1. Au2Cu (I4/mmm, tetragonal): HSE06 calculated bandgap energy 0.00 eV
2. TaMoS2Te2 (Pm), sheet, 1 layer: HSE06 calculated bandgap energy 0.00 eV
3. V3W (Fm-3m, cubic), (110) slab, film thickness 10.6 Å: HISS calculated bandgap energy 0.00 eV
4. C2NZr3 (P-3m1, trigonal), (10-10) slab, film thickness 5.7 Å: r2SCAN+SOC calculated bandgap energy 0.00 eV
5. AsFeK (P4/nmm, tetragonal), (100) slab, film thickness 9.6 Å: PBEsol+DMFT calculated bandgap energy 0.00 eV
6. AlCo2Mo (P4/mmm, tetragonal), (110) slab, film thickness 5.7 Å: HISS calculated bandgap energy 0.00 eV
7. InPdTiZr (P4mm, tetragonal), (110) slab, film thickness 12.8 Å: r2SCAN+SOC calculated bandgap energy 0.00 eV
8. GaInTi2 (P4/mmm, tetragonal), (110) slab, film thickness 8.1 Å: r2SCAN calculated bandgap energy 0.00 eV
9. Ag6CaSr2, (10-10) thin film, film thickness ca. 7 Å, Miller–Bravais indices {11-20} in the underlying hexagonal lattice: PBEsol calculated bandgap energy 0.00 eV
10. CsLiCd3O4 (Cm): LDA calculated bandgap energy 1.05 eV
11. Ga4InSb5 (I-4, tetragonal), (100) slab, film thickness 14.7 Å: HSE06 calculated bandgap energy 1.09 eV
12. Cu5Rh2 (C2/c, monoclinic), (110) slab, film thickness 8.3 Å: HSE06 calculated bandgap energy 0.00 eV